First-principles data

[PBEsol at r2SCAN's lattice] C-type Sc2O3, complex of F on the O site and Al on the Sc site, charge 0, C1 symmetry: average Al–O bond length over 2 bonds to the defect Al = 1.918 angstrom, F-Al bond distance at the defect site = 2.016 angstrom